{"formula": "V₃O₁₀As", "sg": "P4̄m2", "xc": "r²SCAN+rVV10", "shear modulus of elasticity [GPa]": 40, "elastic modulus (E) [GPa]": 101}
{"formula": "(101̄4) Al₂CoCuO₆ surface", "sg": "R3", "xc": "r²SCAN+U", "γ_surf [J/m^2]": 1.59}
{"formula": "ZrAgS₂", "sg": "R3̄m", "xc": "r²SCAN", "density [g cm⁻³]": 5.59, "E_hull (compound itself excluded from the hull) [meV atom⁻¹]": 230, "cohesive energy E_c [eV per atom]": 4.72, "electronic density of states at the Fermi level N(E_F) [per eV per atom]": 0.52}
{"formula": "ZrGe2Te4", "sg": "Cmmm", "xc": "r²SCAN+rVV10", "calculated electronic band gap [eV]": 0.25}
{"formula": "shandite-type In₂Ni₃S₂", "xc": "r²SCAN", "ΔE_f [eV per atom]": -0.49}
{"formula": "CaCoO₅As", "sg": "C2/c", "case": "NSP calculation", "xc": "r²SCAN", "V/N [Å3/atom]": 11.2}
{"formula": "(110) MnLa₂N₃ surface", "sg": "Immm", "xc": "r²SCAN+rVV10", "ionization potential [eV]": 3.22}
{"formula": "AgPd₂Ni₃", "sg": "P1̄", "xc": "r²SCAN", "bulk modulus [GPa]": 168}
{"formula": "KSr2Mg2S2F5", "sg": "I4/mmm", "xc": "HSE", "calculated electronic band gap [eV]": 4.02}
{"formula": "(114) Y₃Ge₄ surface", "sg": "Cmcm", "xc": "r²SCAN+rVV10", "γ_surf [J/m^2]": 1.23}
{"formula": "Fe2TiSi", "sg": "Fm-3m", "case": "(311) surface, no spin", "xc": "r²SCAN", "γ_surf [J/m^2]": 3.68}
{"formula": "CuNdO₃", "sg": "Pnma", "xc": "r²SCAN", "density [g cm⁻³]": 6.96, "E_hull (compound itself excluded from the hull) [meV atom⁻¹]": 23}
{"formula": "GaLi₃GeSe₅", "sg": "Cc", "xc": "r²SCAN+rVV10", "ΔE_f [eV per atom]": -0.94}
{"formula": "Fe₃Zr", "sg": "R3̄m", "xc": "r²SCAN", "site magnetic moment (max.) [μB]": 2.63, "saturation magnetisation μ_0M_s [T]": 1.23, "spin polarization ratio at the Fermi energy (absolute value) [%]": 15, "energy of the lowest non-ferromagnetic order relative to the ferromagnetic state [meV per magnetic atom]": 125}
{"formula": "ZrPdBi", "sg": "F-43m", "xc": "r²SCAN", "shear modulus of elasticity [GPa]": 23, "elastic modulus (E) [GPa]": 63}
{"formula": "Cd₂MgLi₃Te₃Br₃", "sg": "Pmn2₁", "xc": "r²SCAN", "ΔE_f [eV per atom]": -1.21}